First-principles data

According to harmonic transition-state theory on optB88-vdW//rev-vdW-DF2, the reaction Pt(CH2)(CH3)2(Cp)* → Pt(CH3)2(Cp)* + CH2* on Si-terminated PtSi(011) (axes b < a < c) (remark: the same calculation in rev-vdW-DF2 missed its lab check on barriers) has a log10 of the rate constant of the forward reaction in s⁻¹ at 200 °C of 1.8, a log10 of the rate constant of the forward reaction in s⁻¹ at 300 °C of 3.9, a log10 of the rate constant of the forward reaction in s⁻¹ at 400 °C of 5.3 and a log10 of the reverse rate constant in s⁻¹ at 300 °C, per site at unit coverages of 5.8. According to r2SCAN+rVV10, the band of the Si-O stretch of O bonded to Mo and Si (mixed with the Mo-O stretch of O bonded to Mo and Si; motion of the slab's own bonds; one mode per cell) at the reacting site after the step O-H* + MoOCl4 → O-MoOCl3* + HCl on α-cristobalite SiO2(101) with 4.9 single silanols per nm² (1.6 nm² cell) (remark: not checked against measurements; the product may have lower forms) has an infrared intensity I_⊥ (per cell, field perpendicular to the surface plane) of 350 km/mol.